TaO$_{2}$(100)/Au(111) junction
functional: r2SCAN+rVV10
ideal work of separation (W$_{sep}$): 0.765 J m⁻²
minimum atom–atom distance between film and substrate: 2.58 Å
work function of TaO$_{2}$ minus that of Au: -0.898 eV